First-principles data

orthorhombic Fe$_2$CoPtB$_2$ (Fmm2)
functional: DFT-r2SCAN
remark: doubtful: it includes the strain energy of another functional's geometry
formation enthalpy: -0.11 eV atom⁻¹

LaHg2 (P6/mmm)
functional: DFT-PBE
remark: without LO-TO splitting
highest Γ-point phonon frequency: 109 cm-1

hexagonal LiCo$_6$N$_4$ (P$\bar{6}$m2)
functional: DFT-PBEsol
remark: doubtful
V/N: 8.2 Å³ per atom

4H-SiC (P6$_3$mc), biaxial ε$_∥$ = -0.75%, (0001) plane
functional: GFN1-xTB (tight binding)
strain energy E$_s$: 1.977 meV/atom
mean in-plane stress (negative in compression): -3.786 GPa